a Si vacancy near the interface of SiO2 on Si(001) (model 3), 4.8 Å into the Si from interface 2, at a site bonded to 4 Si, Fermi level at the VBM of Si, against Si by HSE06 (remark: one site in one model; a nearby site is lower; a lower state of another sort isn't counted; the defect moves or rebonds away from this site; the carrier is trapped on other atoms nearby; not converged with the cell's size; not checked against measurements) => defect formation energy in charge state -2 5.14 eV